Formula	Symmetry	Functional	Result
CsPbCl5	Immm	r2SCAN+rVV10	electron mass (along b) 0.68 m_e; electron mass (along a) 1.4 m_e; electron mass (along c) 3.1 m_e
K2CuGeBr5	Cmc21	r2SCAN+rVV10	electron mass (along a) 0.27 m_e; electron mass (along c) 1.6 m_e
Mn₃GeBr₈	R-3m	r2SCAN+U+rVV10	electron mass (in the ab plane) 1.1 m_e; electron mass (along c) 19 m_e
Bi₄MgO₉	P2/c	r²SCAN	electron mass (at 5° from the normal to the ab plane) 0.76 m_e; electron mass (at 5° from a) 1.0 m_e; electron mass (along b) 1.3 m_e
Ge2ClF4	P1	r²SCAN	electron mass (along c) 0.63 m_e; electron mass (at 19° from the normal to the ac plane) 0.95 m_e; electron mass (at 19° from a) 7.4 m_e
C₂H₉N₉O	P-1	r2SCAN+rVV10	electron mass (along a) 3.3 m_e; electron mass (at 19° from the normal to the ab plane) 34 m_e
ordered inverse spinel MgIn₂O₄	P4₁22	r²SCAN	electron mass (in the ab plane) 0.26 m_e; electron mass (along c) 0.26 m_e
C17H12Cl2N2O2Pb	P-1	r2SCAN+rVV10	electron mass (at 2° from a) 6.2 m_e; electron mass (along c) 10 m_e
Sc₂PaIO₈	Cmmm	r²SCAN	electron mass (along a) 1.0 m_e; electron mass (along b) 1.2 m_e; electron mass (along c) 1.5 m_e
MnC₄H₄O₄·4H₂O	P-1	r2SCAN+U+rVV10	electron mass (at 28° from [01−1]) 1.6 m_e; electron mass (at 7° from [011]) 2.4 m_e; electron mass (at 4° from the normal to the bc plane) 8.9 m_e
C₄H₄BrN₂NaO₃	C2/c	r2SCAN+rVV10	electron mass (along b) 11 m_e; electron mass (at 5° from [101]) 13 m_e; electron mass (at 5° from [10−1]) 22 m_e
Mg(N₃)₂·6H₂O	Fmmm	r2SCAN+rVV10	electron mass (along b) 1.2 m_e; electron mass (along a) 2.8 m_e; electron mass (along c) 3.7 m_e
MgZrTeO₆	P-31c	r²SCAN	electron mass (in the ab plane) 0.62 m_e; electron mass (along c) 1.5 m_e
KCrF3	C2/m	r2SCAN+U	electron mass (along a) 1.5 m_e; electron mass (normal to the ab plane) 13 m_e; electron mass (along b) 14 m_e
Ag2In2Te3S	C2	r2SCAN+rVV10	electron mass (at 11° from a) 0.078 m_e; electron mass (at 11° from the normal to the ab plane) 0.10 m_e; electron mass (along b) 0.10 m_e
GaMo₄Se₈	Imm2	r²SCAN	electron mass (along c) 7.1 m_e; electron mass (along a) 9.6 m_e; electron mass (along b) 12 m_e
CsRbPdSe₂	Imm2	r2SCAN+rVV10	electron mass (along a) 0.58 m_e; electron mass (along b) 0.78 m_e; electron mass (along c) 6.4 m_e
ZnB₂C₈N₈	P-3m1	r2SCAN+rVV10	electron mass (in the ab plane) 2.3 m_e; electron mass (along c) 1.5 m_e
langasite-type La₃Ga₅ZrO₁₄	-	r²SCAN	electron mass (in the ab plane) 0.54 m_e; electron mass (along c) 0.40 m_e
Na3Ce2NpSe6	C2/m	r2SCAN+rVV10	electron mass (at 4° from c) 0.93 m_e; electron mass (across that direction) 1.1 m_e
Ba₅Bi₂OS	P4/mmm	r2SCAN+rVV10	electron mass (in the ab plane) 0.22 m_e; electron mass (along c) 1.1 m_e
Sr₃CrP₃	Cmce	r2SCAN+rVV10	electron mass (along c) 1.8 m_e; electron mass (along b) 1.8 m_e; electron mass (along a) 2.6 m_e
In₂NpI₄Br₂	C2/m	r2SCAN+rVV10	electron mass (at 4° from a) 4.0 m_e; electron mass (along b) 5.0 m_e; electron mass (at 4° from the normal to the ab plane) 20 m_e
tetragonal SrC₂	-	r²SCAN	electron mass (in the ab plane) 0.58 m_e; electron mass (along c) 0.36 m_e